DFT results

According to PBE0-D3(BJ)//ωB97X-D3(BJ), the gas-phase dissociation thd → (CH3)3CCCHC(O)C(CH3)3 + O (parent molecule: the neutral radical of the 2,2,6,6-tetramethyl-3,5-heptanedionato ligand) (remark: not checked against measurements) has a dissociation energy at 0 K of 5.31 eV.
According to r2SCAN, Si substituting for Sc at the coincidence interface of Al3Sc(111) with Ti-terminated TiN(111) (one solute atom per 0.87 nm², matched at 1:4 surface cells, rotated by 0°, TiN strained by -3.4% and -3.4%) (remark: not checked against measurements; an idealized interface, with no sites tried inside the TiN) has an impurity segregation energy at the most favourable site with respect to a substitutional lattice site in bulk Al₃Sc (negative = exothermic) of -1.90 eV.
At the ωB97M-V without VV10//ωB97X-D3(BJ) level, gaseous Ru(CO)4(NCMe) (name: (acetonitrile)tetracarbonylruthenium) shows a magnitude of the dipole moment of 7.45 D.
According to r²SCAN+rVV10, anatase TiO2 with 2 Nd for Ti and 1 O vacancy in 8 formula units (lowest arrangement found, stress-free, space group P1) (remark: not checked against measurements; the anatase cell is probably only metastable; the anatase cell is partly reconstructed) has an effective coordination number (ECoN) of Nd of 6.3, a maximum Nd displacement from the ideal position of 0.88 Å and a maximum O displacement from the ideal position of 1.41 Å.
At the HSE06 level, an O atom (bonded to 2 Si at 1.62 Å with an angle of 169°; 5.1 Å into the amorphous SiO2 from the interface) in a stack of SiO2 on diamond(111) (remark: one small model of the interface) shows a ground-state IAO charge of O of -0.92 e.
According to scalar-relativistic PBE0, the Ne + Co system (two neutral atoms in free space) (lowest electronic state found, relative to the separate atoms) (remark: not checked against measurements) has a two-body interaction energy at 1.6 Å separation of 2.768 eV, a two-body interaction energy at 1.8 Å separation of 1.325 eV, a two-body interaction energy at 2 Å separation of 0.757 eV, a two-body interaction energy at 2.2 Å separation of 0.483 eV, a two-body interaction energy at 2.4 Å separation of 0.300 eV and a two-body interaction energy at 2.6 Å separation of 0.180 eV.
According to rev-vdW-DF2 on r²SCAN+rVV10 geometries, Fe (single atom) / free-standing pristine 1L 1T-ZrS₂ (remark: the same calculation in r2SCAN+rVV10 missed its lab check) has a binding energy at the most stable site, relative to the free atom (positive = bound) of 4.23 eV and an energy at the top of the pass-through barrier, relative to the atom far from the sheet of -1.66 eV.
At the r²SCAN+rVV10 with HSE06 band edges level, Cl on Se's site in monoclinic As2Se3 (P21/c) (on the 4e site with 2 As neighbours at a mean 2.41 Å, in the growth that favours it most, with chemical potentials relative to the elements of -1.2 eV for Cl and -0.23 eV for Se) (remark: not checked against measurements) shows a defect formation energy at the valence band maximum (q = +1) of -0.04 eV, a defect formation energy at the valence band maximum (q = 0) of 0.95 eV, a defect formation energy at the valence band maximum (q = -1) of 2.46 eV and a defect formation enthalpy with the Fermi energy at midgap of 0.95 eV.
At the rev-vdW-DF2 level, the splitting of adsorbed SiClI₃ into adsorbed SiI₃ and one chlorine adatom on the silicon-terminated (210) face of TiSi (axis lengths b < c < a) (remark: not checked against measurements; an adsorbate has partly split) shows a ΔEr (each adsorbed species calculated separately) of -0.62 eV.
According to r2SCAN, orthorhombic Lu₂NiSn₆ (Cmmm) (r2SCAN structure, axes a < c < b) has a vF (Fermi-surface average) of 8.51 ×10⁵ m/s.
At the r2SCAN level, Pd diffusing interstitially in 3C-silicon carbide (F4̄3m) (path: the lowest for long-range travel, charge 0) (remark: a rival form or path lies close; not checked against measurements) shows a migration volume (positive if pressure raises the barrier) of 2.9 Å3, a rate of change of the diffusion barrier with equibiaxial tensile strain in the (001) plane, lowest value over orientations of -86 meV/%, a rate of change of the diffusion barrier with equibiaxial tensile strain in the (001) plane, highest value over orientations of -39 meV/%, a minimum strain derivative of the migration barrier over orientations, uniaxial stress along [110] (tensile strain positive) of -169 meV/% and a (∂Em/∂ε)_max over orientations, uniaxial stress along [110], tension positive of 79 meV/%.
At the LC-ωPBE-D3(BJ)/SMD//B3LYP-D4 with no outer waters and a literature proton hydration energy level, the deprotonation of [Ga(C₆H₅O₂)(H₂O)₄]²⁺ in water to give [Ga(C₆H₄O₂)(H₂O)₄]⁺ and H⁺ (ligand, in any protonation state: catecholate) (remark: the same calculation in ωB97M-V/SMD missed its lab check; the method's mean absolute error on like measurements is 4.1 log units) shows a pK_a at 25 °C of -2.9.